Crystal & System & Method & Remark & Result \\
\hline
hydroxylated α-cristobalite SiO2(101) surface with a single-silanol density of 4.9 OH/nm² & etch step (*O)3SiF + HF(g) + H2O(g) → (*O)2SiF2 + *OH + H2O(g) (HF breaking the Si-O back bond, with H2O as the proton's relay), 1.63 nm² slab cell & transition-state theory on rev-vdW-DF2//r²SCAN+rVV10 & r2SCAN+rVV10 missed its lab check on barriers; a lower path may exist; the products lie above the transition state & common logarithm of the elementary-step rate constant in s⁻¹ at 25 °C, referenced to the adsorbed state -10.7; common logarithm of the elementary-step rate constant in s⁻¹ at 250 °C, referenced to the adsorbed state -1.4; common logarithm of the elementary-step rate constant in s⁻¹ at 600 °C, referenced to the adsorbed state 3.6 \\
otherwise clean 1 ML Ge/Si(001)-(2×1) & reaction SiCl2* → SiCl* + Cl* (decomposition of an adsorbed fragment; the group's Cl moves to a surface Ge atom that is bonded to its site) bridging neighbouring atoms of two dimers in one row (Ge and Ge), in-plane supercell area 2.36 nm² & transition-state theory on r²SCAN+rVV10 & this method missed its lab check on barriers; the reference surface relaxed to a lower form & log10(k/s⁻¹) at 400 °C 7.3; log10(k/s⁻¹) at 600 °C 8.5; log10(k/s⁻¹) at 800 °C 9.3; log10(k/s⁻¹) at 1000 °C 9.9 \\
otherwise uncovered silicon (001) surface with 2×1 periodicity & reaction AsH2* → AsH* + H* (decomposition of an adsorbed fragment; the group's H moves to a surface Si atom that is two bonds from its site, and its As atom bonds to a surface Si atom that is two bonds from its site) at the two atoms of one dimer (Si-AsH2 and Si-H), in-plane supercell area 2.36 nm² & transition-state theory on r²SCAN+rVV10 & this method missed its lab check on barriers; a bare dimer is flat rather than buckled in some state; a spin crossing wasn't calculated & log10(k/s⁻¹) at 400 °C 8.5; log10(k/s⁻¹) at 600 °C 9.5; log10(k/s⁻¹) at 800 °C 10.1; log10(k/s⁻¹) at 1000 °C 10.6 \\